DFT results

Calculations on the gas-phase dissociative ionization e⁻ + IrCp(CO)(PMe3) → IrCp(PMe3) + CO⁺ + 2 e⁻ with PBE0-D3(BJ)//ωB97X-D3(BJ) (remark: not checked against measurements) yield a thermodynamic energy threshold E_thr at 0 K of 17.29 eV.
Calculations on the gas-phase dissociative electron attachment e⁻ + Rh(Me-amd)(CO)2 → Rh(Me-amd)(CO)⁻ + CO (Me-amd: N,N'-dimethylacetamidinato) with ωB97M-V//ωB97X-D3(BJ) (remark: not checked against measurements) yield a thermodynamic energy threshold E_thr at 0 K of 0.97 eV.
Calculations on the gas-phase dissociative ionization e⁻ + AlCl2(hfac) → AlCl(hfac)⁺ + Cl + 2 e⁻ (hfac: hexafluoroacetylacetonato) with ωB97M-V//ωB97X-D3(BJ) (remark: not checked against measurements) yield a thermodynamic energy threshold E_thr at 0 K of 11.82 eV.
Calculations on the gas-phase ion-pair formation e⁻ + SnMe3(NEt2) → SnMe3⁻ + NEt2⁺ (rearranged) + e⁻ with ωB97M-V//ωB97X-D3(BJ) (remark: not checked against measurements) yield a thermodynamic energy threshold E_thr at 0 K of 6.24 eV.
Calculations on the gas-phase ion-pair formation e⁻ + MoO(OMe)2 → MoO(OMe)⁻ + OCH3⁺ (rearranged) + e⁻ with r²SCAN-D4//ωB97X-D3(BJ) (remark: not checked against measurements; a ground state's spin is unsure) yield a thermodynamic energy threshold E_thr at 0 K of 10.32 eV.
Calculations on the gas-phase dissociative ionization e⁻ + AlH(nPr) → AlH⁺ + nPr + 2 e⁻ with B2GP-PLYP-D3(BJ)//ωB97X-D3(BJ) (remark: not checked against measurements) yield a thermodynamic energy threshold E_thr at 0 K of 9.86 eV.
With r²SCAN-D4//ωB97X-D3(BJ), we obtain for the gas-phase dissociative ionization e⁻ + SiCp → Si + Cp⁺ + 2 e⁻ (remark: not checked against measurements) a thermodynamic energy threshold E_thr at 0 K of 11.25 eV.
Calculations on the gas-phase dissociative ionization e⁻ + Ta(OH)4 → Ta(OH)3⁺ + OH + 2 e⁻ with PBE0-D3(BJ)//ωB97X-D3(BJ) (remark: not checked against measurements) yield a thermodynamic energy threshold E_thr at 0 K of 10.63 eV.
Calculations on dissociative electron ionisation of an isolated C2F5Cl molecule into CF3CFCl⁺, atomic fluorine and 2 outgoing electrons (parent molecule: chloropentafluoroethane) with PBE0-D3(BJ)//ωB97X-D3(BJ) yield a thermodynamic energy threshold E_thr at 0 K of 13.78 eV.
Calculations on the gas-phase ion-pair dissociation e⁻ + TeO2Cl2 → TeOCl2⁺ + O⁻ + e⁻ with B2GP-PLYP-D3(BJ)//ωB97X-D3(BJ) (remark: not checked against measurements) yield a thermodynamic energy threshold E_thr at 0 K of 10.95 eV.
Calculations on the dipolar dissociation (DD) channel e⁻ + ZrCl(OH)3 → [OH]⁻ + [ZrCl(OH)2]⁺ + e⁻ (gas phase) with ωB97M-V//ωB97X-D3(BJ) (remark: not checked against measurements) yield a thermodynamic energy threshold E_thr at 0 K of 10.55 eV.
With r²SCAN-D4//ωB97X-D3(BJ), we obtain for the gas-phase ion-pair formation e⁻ + ZnEt2 → ZnEt⁻ + C2H5⁺ + e⁻ (remark: not checked against measurements) a thermodynamic energy threshold E_thr at 0 K of 10.16 eV.
With r²SCAN-D4//ωB97X-D3(BJ), we obtain for the gas-phase dissociative ionization e⁻ + AlMe(OSiH3) → Al(OSiH3)⁺ + CH3 + 2 e⁻ (remark: not checked against measurements) a thermodynamic energy threshold E_thr at 0 K of 10.18 eV.
Calculations on the gas-phase dissociative ionization e⁻ + BH2(SMe) → BH(SMe) + H⁺ + 2 e⁻ with CCSD(T)//ωB97X-D3(BJ) (remark: not checked against measurements) yield a thermodynamic energy threshold E_thr at 0 K of 17.99 eV.
With r²SCAN-D4//ωB97X-D3(BJ), we obtain for the gas-phase ion-pair formation e⁻ + Mo(iPrCp)H2 → MoH2⁺ (rearranged) + iPrCp⁻ + e⁻ (remark: not checked against measurements) a thermodynamic energy threshold E_thr at 0 K of 8.92 eV.
Calculations on the gas-phase dissociative electron attachment e⁻ + InMe2(OiPr) → InMe2 + OiPr⁻ with r²SCAN-D4//ωB97X-D3(BJ) (remark: not checked against measurements) yield a thermodynamic energy threshold E_thr at 0 K of 1.58 eV.
Calculations on the gas-phase dissociative electron attachment e⁻ + BH(NMe2) → BH + NMe2⁻ with PBE0-D3(BJ)//ωB97X-D3(BJ) (remark: not checked against measurements) yield a thermodynamic energy threshold E_thr at 0 K of 4.50 eV.
With ωB97M-V//ωB97X-D3(BJ), we obtain for the dissociative attachment process e + InH2(OH) → H + InH(OH)⁻ in the gas phase (remark: not checked against measurements) a thermodynamic energy threshold E_thr at 0 K of 1.24 eV.
Calculations on the gas-phase dissociative ionization e⁻ + TiCp(OMe)3 → Ti(OMe)3⁺ + Cp + 2 e⁻ with B2GP-PLYP-D3(BJ)//ωB97X-D3(BJ) (remark: not checked against measurements) yield a thermodynamic energy threshold E_thr at 0 K of 9.62 eV.
Calculations on the gas-phase dissociative ionization e⁻ + AlH3(PH3) → AlH2(PH3)⁺ + H + 2 e⁻ with B2GP-PLYP-D3(BJ)//ωB97X-D3(BJ) (remark: not checked against measurements) yield a thermodynamic energy threshold E_thr at 0 K of 9.33 eV.
With r²SCAN-D4//ωB97X-D3(BJ), we obtain for the gas-phase ion-pair dissociation e⁻ + C3F3 → CFCCF⁺ + F⁻ + e⁻ (parent molecule: trifluoropropargyl radical) (remark: not checked against measurements) a thermodynamic energy threshold E_thr at 0 K of 10.29 eV.
Calculations on the gas-phase ion-pair dissociation e⁻ + SbCl2Br → SbCl2⁺ + Br⁻ + e⁻ with ωB97M-V//ωB97X-D3(BJ) (remark: not checked against measurements) yield a thermodynamic energy threshold E_thr at 0 K of 7.79 eV.
With r²SCAN-D4//ωB97X-D3(BJ), we obtain for the gas-phase dissociative electron attachment e⁻ + AsOCl2 → AsOCl⁻ + Cl (remark: not checked against measurements) a thermodynamic energy threshold E_thr at 0 K of -0.26 eV.
Calculations on the gas-phase dissociative ionization e⁻ + Si(iBu)Cl2 → Si(iBu)Cl + Cl⁺ + 2 e⁻ with r²SCAN-D4//ωB97X-D3(BJ) (remark: not checked against measurements) yield a thermodynamic energy threshold E_thr at 0 K of 16.75 eV.
Calculations on the gas-phase dissociative ionization e⁻ + RuCp(allyl) → RuCp + allyl⁺ + 2 e⁻ with B2GP-PLYP-D3(BJ)//ωB97X-D3(BJ) (remark: not checked against measurements) yield a thermodynamic energy threshold E_thr at 0 K of 12.07 eV.
With ωB97M-V//ωB97X-D3(BJ), we obtain for the gas-phase dissociative electron attachment e⁻ + SiH2(OEt)2 → SiH(OEt)2 + H⁻ (remark: not checked against measurements) a thermodynamic energy threshold E_thr at 0 K of 3.31 eV.
With PBE0-D3(BJ)//ωB97X-D3(BJ), we obtain for the gas-phase dissociative electron attachment e⁻ + AlMe2(SiCl3) → AlMe(SiCl3) + CH3⁻ (remark: not checked against measurements) a thermodynamic energy threshold E_thr at 0 K of 3.40 eV.
Calculations on the gas-phase dissociative electron attachment e⁻ + B(allyl)Me2 → B(allyl)Me⁻ + CH3 with PBE0-D3(BJ)//ωB97X-D3(BJ) (remark: not checked against measurements) yield a thermodynamic energy threshold E_thr at 0 K of 2.38 eV.
Calculations on the gas-phase dissociative electron attachment e⁻ + ZnCpCl → ZnCl + Cp⁻ with r²SCAN-D4//ωB97X-D3(BJ) (remark: not checked against measurements) yield a thermodynamic energy threshold E_thr at 0 K of 1.06 eV.
With r²SCAN-D4//ωB97X-D3(BJ), we obtain for the BFI + F⁻ channel of DEA to gaseous BF2I (remark: not checked against measurements) a thermodynamic energy threshold E_thr at 0 K of 3.64 eV.
Calculations on the gas-phase ion-pair formation e⁻ + SiCl2(OMe2) → SiCl2⁻ + Me2O⁺ + e⁻ with B2GP-PLYP-D3(BJ)//ωB97X-D3(BJ) (remark: not checked against measurements) yield a thermodynamic energy threshold E_thr at 0 K of 9.34 eV.
With B2GP-PLYP-D3(BJ)//ωB97X-D3(BJ), we obtain for the gas-phase dissociative electron attachment e⁻ + GaCl2(NEt2) → GaCl(NEt2) + Cl⁻ (remark: not checked against measurements) a thermodynamic energy threshold E_thr at 0 K of 0.82 eV.